Simulation summary

- Sc<sub>5</sub>S<sub>4</sub>Cl<sub>2</sub> [P3m1, no. 156]: DFT-r2SCAN formation energy -2.15 eV atom⁻¹
- MgZnO<sub>2</sub> [P3m1, no. 156]: DFT-HSE06 calculated energy gap 3.54 eV; vs lab value: Mg0.5Zn0.5O (alloy): band gap 4.5 eV (film)
- CsLiBe<sub>2</sub>I<sub>3</sub>Br<sub>3</sub> [P1, no. 1]: GW (G0W0 from r2SCAN) calculated energy gap 6.55 eV
- TaW12ReS28 [Pm]: HSE06+D3 calculated energy gap 1.54 eV
- tetragonal Ba<sub>2</sub>YCu<sub>3</sub>O<sub>6</sub>: r2SCAN+U maximum on-site magnetic moment 0.59 μ_B, μ<sub>0M</sub> 0.00 T, energy by which FM order is favored over the best competing order -173 meV per magnetic atom; vs lab value: ordered moment 0.64 μB (single crystal, for Cu, neutron diffraction)
- Zn4Ta2O9 [P-3c1]: DFT-r2SCAN electronic contribution to the dielectric constant from r2SCAN 4.48
- MgCd<sub>5</sub>As<sub>4</sub> [I4<sub>1</sub>/a, no. 88], temperature: 300: r2SCAN+rVV10 c-axis lattice thermal conductivity at 300 K from the Boltzmann transport equation with r2SCAN 0.45 W/mK
- W<sub>5</sub>Se<sub>4</sub>S<sub>6</sub> [R3m, no. 160]: DFT-HSE06 calculated smallest direct gap 1.30 eV
- ThMo<sub>6</sub>Te<sub>6</sub>Se<sub>2</sub> [R-3, no. 148]: r2SCAN+rVV10 formation energy -0.58 eV atom⁻¹
- Pd<sub>2</sub>H<sub>3</sub>(101) slab [Fdd2, no. 43]: DFT-r2SCAN (remark: perhaps lowered by a distortion) surface energy per unit area 0.52 J/m²
- α-As<sub>2</sub>Te<sub>3</sub>, temperature: 600, bands: hse06, carriers: electrons, doping: 19: perturbation theory (r2SCAN) AMSET input high-frequency relative permittivity 29.6
- Ca<sub>3</sub>Ge<sub>2</sub>Cl<sub>12</sub> [C2/m, no. 12], gap: G0W0: G0W0 from r2SCAN calculated G0W0 direct quasiparticle gap 6.68 eV